First-principles data

[r²SCAN with spin–orbit coupling] CaReBr6 (R-3): magnetocrystalline anisotropy energy per unit volume = -1.22 MJ/m³, magnetic anisotropy energy (MAE) = -1.8 meV per magnetic atom
[r²SCAN with spin–orbit coupling] Cr2MoO6 (P42/mnm): magnetocrystalline anisotropy energy per unit volume = -0.16 MJ/m³, magnetic anisotropy energy (MAE) = -0.047 meV per magnetic atom
[r²SCAN with spin–orbit coupling] Rh5CuZn4 (P4/mmm): magnetocrystalline anisotropy energy per unit volume = 0.88 MJ/m³, magnetic anisotropy energy (MAE) = 0.36 meV per magnetic atom
[r²SCAN with spin–orbit coupling] FePd2Te2 (Ibam): magnetocrystalline anisotropy energy per unit volume = 0.27 MJ/m³, magnetic anisotropy energy (MAE) = 0.19 meV per magnetic atom, magnetocrystalline anisotropy field μ₀H_A = 2.2 T
[r²SCAN with spin–orbit coupling] TaVC2 (R-3m): magnetocrystalline anisotropy energy per unit volume = 0.036 MJ/m³, magnetic anisotropy energy (MAE) = 0.0092 meV per magnetic atom
[r²SCAN with spin–orbit coupling] LaCo2Ni3 (Cmmm): magnetocrystalline anisotropy energy per unit volume = 0.098 MJ/m³, magnetic anisotropy energy (MAE) = 0.013 meV per magnetic atom, magnetocrystalline anisotropy field μ₀H_A = 0.42 T, magnetic hardness parameter κ = 0.59, theoretical maximum energy product = 69 kJ/m³
[r²SCAN with spin–orbit coupling] Mn2NbSe6 (C2/m): magnetocrystalline anisotropy energy per unit volume = 0.13 MJ/m³, magnetic anisotropy energy (MAE) = 0.053 meV per magnetic atom, magnetocrystalline anisotropy field μ₀H_A = 0.81 T, magnetic hardness parameter κ = 1.00, theoretical maximum energy product = 33 kJ/m³
[r²SCAN with spin–orbit coupling] Na2CeMnCl8 (P2/m): magnetocrystalline anisotropy energy per unit volume = 0.11 MJ/m³, magnetic anisotropy energy (MAE) = 0.21 meV per magnetic atom